Computed values

We ran r2SCAN meta-GGA on a (02-21)-oriented surface of copper tantalum oxide CuTaO3 [R-3c, #167] and found that its surface formation energy is 0.88 J/m². We ran r2SCAN meta-GGA on a (111)-oriented surface of baddeleyite-type ScOF and found that its surface formation energy is 0.95 J/m². We ran r2SCAN meta-GGA on a (01-15)-oriented surface of yttrium silver tin telluride YAg2SnTe4 [R-3m, #166] and found that its surface formation energy is 0.35 J/m². We ran r2SCAN meta-GGA on the (100) surface of Bi2O3 [P21212] (remark: perhaps lowered by a distortion) and found that its surface formation energy is 0.42 J/m².